Calculated properties

When a neutral vacant Sn site in orthorhombic SnSiO₄ (Cmmm) (biaxial ε∥ = -1.5% on (010) ≡ {110}_tet, 24 atoms/cell) is calculated with PBEsol (remark: doubtful), the net spin moment of the cell is 1.999 μB.

When an In dopant on a Ge site (site 1 of 3) in monoclinic GeSi₃ (Pm) (1 out of 6) is calculated with PBE (remark: doubtful), the net spin moment of the cell is 0.000 μB and the largest spin moment on one atom is 0.000 μB.

When a N dopant on an O site (site 2 of 2) in rhombohedral GaAlO₃ (R32) (x_N = 16.7%) is calculated with PBE+D3, the net spin moment of the cell is 1 μB and the largest spin moment on one atom is 0.516 μB.

When a C dopant on a N site (next to 5 Sc and 1 Y) in tetragonal YSc₂N₃ (I4/mmm) (1 out of 15) is calculated with PBEsol (remark: doubtful), the net spin moment of the cell is 0.480 μB and the largest spin moment on one atom is 0.096 μB.

When a neutral S vacancy (site 2 of 4) in WMoS2Se2 (P3m1) (36-atom cell) is calculated with PBE+D3(BJ) (remark: doubtful), the net spin moment of the cell is 0.112 μB and the largest spin moment on one atom is 0.030 μB.

We ran PBE0 on a neutral S-on-Re antisite in tetragonal ReSTe (I4̄m2) (24-atom simulation cell) (remark: doubtful) and found that its net spin moment of the cell is 0.500 μB and its largest spin moment on one atom is 0.255 μB.

When a B dopant on a Si site in alpha-quartz SiO₂ (x_B = 11.1%) is calculated with PBE, the net spin moment of the cell is 0.999 μB and the largest spin moment on one atom is 0.219 μB.

When a neutral H interstitial defect in trigonal NiP₂O₆ (P3̄1m) (27-atom simulation cell) is calculated with PBEsol (remark: not the ground state), the net spin moment of the cell is 5 μB and the largest spin moment on one atom is 1.456 μB.

When a P dopant on a S site in rhombohedral Li₄SSe (R3̄m) (1 out of 4) is calculated with PBE, the net spin moment of the cell is 1 μB and the largest spin moment on one atom is 0.280 μB.

When an As dopant on a Se site (site 2 of 2) in trigonal Cd₃S₂Se (P3m1) (x_As = 25%) is calculated with TASK (remark: doubtful: the moment doesn't fit the electron count, so bands are partly filled on this k-mesh), the net spin moment of the cell is 0.556 μB and the largest spin moment on one atom is 0.207 μB.

When a neutral N vacancy (site 5 of 6) in Ga5InN6 (P3m1) (48-atom cell) is calculated with r²SCAN (remark: doubtful), the net spin moment of the cell is 0.500 μB and the largest spin moment on one atom is 0.016 μB.

When a neutral Ta vacancy (site 2 of 2) in LiAgTa2O6 (R3) (40-atom cell) is calculated with PBEsol, the net spin moment of the cell is 1 μB and the largest spin moment on one atom is 0.288 μB.

We ran r²SCAN+D3(BJ) on a neutral vacant Ga site (site 1 of 4) in trigonal InGa₂Se₃ (P3m1) (36-atom simulation cell) (remark: doubtful) and found that its net spin moment of the cell is 0.004 μB and its largest spin moment on one atom is 0.000 μB.

We ran PBE on Bi substituting for Pb (site 2 of 2) in Pb2ZrTiO6 (P4mm) (1 in 8) (remark: doubtful) and found that its net spin moment of the cell is 0.000 μB and its largest spin moment on one atom is 0.000 μB.

When a Pb dopant on a Bi site (site 2 of 2) in rhombohedral Bi₂FeAlO₆ (R3) (1 out of 8) is calculated with PBEsol (remark: not the ground state), the net spin moment of the cell is 19 μB and the largest spin moment on one atom is 3.937 μB.

We ran PBE on a neutral S self-interstitial in tetragonal MnS (I4̄m2) (32-atom simulation cell) and found that its net spin moment of the cell is 0.000 μB and its largest spin moment on one atom is 3.919 μB.

When a neutral vacant Be site in KBBF (KBe₂BO₃F₂) (R32) (36-atom simulation cell) is calculated with PBEsol, the net spin moment of the cell is 2 μB and the largest spin moment on one atom is 0.371 μB.

We ran PBE on La substituting for Hf in Na2ZnHfO4 (C2/m) (16.7% La) (remark: doubtful) and found that its net spin moment of the cell is 0.332 μB and its largest spin moment on one atom is 0.073 μB.

We ran PBE on a neutral Zn vacancy in ZnSnO3 (R32) (40-atom cell) and found that its net spin moment of the cell is 2 μB and its largest spin moment on one atom is 0.258 μB.

When a Pb dopant on an Al site in cubic GaAl₃N₄ (P4̄3m) (1 out of 12) is calculated with PBEsol, the net spin moment of the cell is 0.925 μB and the largest spin moment on one atom is 0.132 μB.

When a neutral Li interstitial defect in tetragonal Ti₅SiN₈ (I4̄) (28-atom simulation cell) is calculated with PBEsol (remark: doubtful), the net spin moment of the cell is 0.114 μB and the largest spin moment on one atom is 0.019 μB.

When a N dopant on an O site (site 3 of 5) in monoclinic Sc₂GeSiO₇ (Cm) (x_N = 14.3%) is calculated with AM05, the net spin moment of the cell is 1 μB and the largest spin moment on one atom is 0.531 μB.

When a neutral vacant Se site (next to 3 Bi) in triclinic MnBi₂Se₂Te₂ (P1) (28-atom simulation cell) is calculated with rVV10, the net spin moment of the cell is 0.000 μB and the largest spin moment on one atom is 4.205 μB.

We ran PBE on a N dopant on an O site (site 4 of 4) in monoclinic SnSi₃O₈ (P2/m) (x_N = 12.5%) and found that its net spin moment of the cell is 1 μB and its largest spin moment on one atom is 0.558 μB.

When a neutral Be vacancy in BeZn3O4 (I-42m) (32-atom cell) is calculated with PBEsol (remark: doubtful: the moment doesn't fit the electron count, so bands are partly filled on this k-mesh), the net spin moment of the cell is 1.854 μB and the largest spin moment on one atom is 0.269 μB.

We ran LAK on N substituting for O (next to 1 Hf and 2 Ti) in HfGeZrTiO8 (Pm) (12.5% N) and found that its net spin moment of the cell is 1 μB and its largest spin moment on one atom is 0.589 μB.

When a Cu dopant on a Ni site in monoclinic Na₂NiO₂ (C2/m) (1 out of 7) is calculated with r²SCAN+rVV10, the net spin moment of the cell is 1 μB and the largest spin moment on one atom is 0.617 μB.

We ran PBEsol on a Ga dopant on a Zn site (site 4 of 6) in trigonal Zn₆S₂SeTe₃ (P3m1) (x_Ga = 5.56%) (remark: doubtful: the moment doesn't fit the electron count, so bands are partly filled on this k-mesh) and found that its net spin moment of the cell is 0.875 μB and its largest spin moment on one atom is 0.192 μB.

We ran PBE on a C dopant on a N site (site 6 of 6) in trigonal YAlN₂ (P3m1) (x_C = 5.56%) and found that its net spin moment of the cell is 1 μB and its largest spin moment on one atom is 0.420 μB.

We ran PBE+D4 on a neutral Al vacancy in GaAlN2 (P3m1) (36-atom cell) and found that its net spin moment of the cell is 3 μB and its largest spin moment on one atom is 0.731 μB.

We ran r²SCAN on a neutral In-on-As antisite (next to 3 Al and 1 In) in monoclinic In₃GaAlAs₅ (Cm) (30-atom simulation cell) (remark: doubtful: the moment doesn't fit the electron count, so bands are partly filled on this k-mesh) and found that its net spin moment of the cell is 1.092 μB and its largest spin moment on one atom is 0.172 μB.

We ran LDA on a neutral vacant Ge site (site 1 of 2) in orthorhombic GeSiO₄ (Pmmm) (36-atom simulation cell) (remark: doubtful: the moment doesn't fit the electron count, so bands are partly filled on this k-mesh) and found that its net spin moment of the cell is 3.167 μB and its largest spin moment on one atom is 0.426 μB.